Computed values

cubic SrF2 (110)/orthorhombic PbBi2S4 (001) junction, coincidence cell 2 / r2SCAN+rVV10 with HSE06 band edges / valence band offset (SrF2 relative to PbBi2S4) -3.77 eV / conduction band offset (SrF2 relative to PbBi2S4) 4.02 eV
cubic Li2S (111)/rhombohedral KHoS2 (0001) junction / r2SCAN+rVV10 with HSE06 band edges (remark: 4f levels left out) / valence band offset (Li2S relative to KHoS2) -1.12 eV / conduction band offset (Li2S relative to KHoS2) 0.0250 eV
rock-salt KI (100)/tetragonal KAgO (211) junction / r2SCAN+rVV10 with HSE06 band edges / valence band offset (KI relative to KAgO) -1.37 eV / conduction band offset (KI relative to KAgO) 0.384 eV
rhombohedral AlF3 (01-12)/rhombohedral Al2O3 (01-12) junction / r2SCAN+rVV10 with HSE06 band edges / valence band offset (AlF3 relative to Al2O3) -2.10 eV / conduction band offset (AlF3 relative to Al2O3) 0.453 eV
cubic GaAs (110)/cubic ZnSe (110) junction / r2SCAN+rVV10 with HSE06 band edges / valence band offset (GaAs relative to ZnSe) 1.03 eV / conduction band offset (GaAs relative to ZnSe) -0.00771 eV; vs expt.: the interface of GaAs with ZnSe: valence band offset = 0.96 eV (GaAs's edge is the higher), conduction band offset = 0.113 eV (in size, internal photoemission)
CsCl-type TlCl (110)/hexagonal YCuO2 (10-10) junction / r2SCAN+rVV10 with HSE06 band edges / valence band offset (TlCl relative to YCuO2) -0.619 eV / conduction band offset (TlCl relative to YCuO2) -2.28 eV
cubic CdSe (110)/cubic Gd2O3 (110) junction / r2SCAN+rVV10 with HSE06 band edges (remark: 4f levels left out) / valence band offset (CdSe relative to Gd2O3) 1.73 eV / conduction band offset (CdSe relative to Gd2O3) -2.27 eV
monoclinic Cu2SiSe3 (010)/tetragonal HgCdTe2 (100) [zincblende (110)] junction / r2SCAN+rVV10 with HSE06 band edges / valence band offset (Cu2SiSe3 relative to HgCdTe2) 0.305 eV / conduction band offset (Cu2SiSe3 relative to HgCdTe2) 1.29 eV
cubic BeSe (110)/monoclinic Ba2ZnO3 (001) junction / r2SCAN+rVV10 with HSE06 band edges / valence band offset (BeSe relative to Ba2ZnO3) 1.15 eV / conduction band offset (BeSe relative to Ba2ZnO3) 0.0146 eV
P-3m1 CaMg2N2(0001) on R-3m RbHoSe2(0001), fit 2 / r2SCAN+rVV10 with HSE06 band edges (remark: 4f levels left out) / valence band offset (CaMg2N2 relative to RbHoSe2) -1.82 eV / conduction band offset (CaMg2N2 relative to RbHoSe2) -1.08 eV
P-3m1 MgCl2(0001) on I41/amd NbBO4(100) / r2SCAN+rVV10 with HSE06 band edges / valence band offset (MgCl2 relative to NbBO4) -0.146 eV / conduction band offset (MgCl2 relative to NbBO4) 2.55 eV
rock-salt MgO (100)/tetragonal MgF2 (100) junction / r2SCAN+rVV10 with HSE06 band edges / valence band offset (MgO relative to MgF2) 4.53 eV / conduction band offset (MgO relative to MgF2) 1.59 eV